Compound & Symmetry & Theory & Result \\
\hline
Y2Pd3ZnSi4 & P-4m2, #115 & DFT-r2SCAN & nearest-neighbour Pd–Si distance 2.40 Å; nearest-neighbour Zn–Si distance 2.49 Å; nearest-neighbour Y–Si distance 3.11 Å \\
C10H16Cl4N6Pd & P-1 & r2SCAN+rVV10 & electron effective mass m_n* (density of states) 7.9 m0; CB effective density of states at 300 K 5.6e+20 per cm³; energy of the next conduction band above the lowest one 1.43 eV; effective mass of holes 5.3 m0; density of states effective mass of holes 6.5 m0; hole effective density of states (Nv) at 300 K 4.2e+20 per cm³ \\
Y5NiCu4 & P4/mmm & DFT-r2SCAN & density of states at the Fermi level 0.63 per eV per atom \\
Sc2Rh3Sn & P-3m1, #164 & DFT-r2SCAN & intensity reflection coefficient at 450 nm 35 %; intensity reflection coefficient at 550 nm 43 %; intensity reflection coefficient at 633 nm 47 %; intensity reflection coefficient at 650 nm 47 % \\